First-principles data

| Compound | Functional | Remark | Result |
|---|---|---|---|
| O-transfer step from adsorbed MoOCl$_3$ to the Mo(321) surface, MoOCl$_3$* → MoCl$_3$* + O* | harmonic transition-state theory on rev-vdW-DF2 | this method missed its lab check on barriers; it probably has a faster way to split; a reactant or product has no intact minimum; further bonds break past the saddle | log10 of the rate constant of the forward reaction in s⁻¹ at 200 °C 8.1; log10 of the rate constant of the forward reaction in s⁻¹ at 300 °C 9.1; log10 of the rate constant of the forward reaction in s⁻¹ at 400 °C 9.8; log10 of the probability of reaction per surface impingement from the gas at 300 °C 0.0 |
| O abstraction from adsorbed cyclo[CH(O)CHCHCHCH] by the Ru(0001) surface to form Cp(ads) and O(ads) | harmonic transition-state theory on rev-vdW-DF2 | this method missed its lab check on barriers | log10 of the rate constant of the forward reaction in s⁻¹ at 200 °C 10.7; log10 of the rate constant of the forward reaction in s⁻¹ at 300 °C 11.1; log10 of the rate constant of the forward reaction in s⁻¹ at 400 °C 11.4; log10 of the site-normalized backward rate constant in s⁻¹ at unit coverages, 300 °C -2.9 |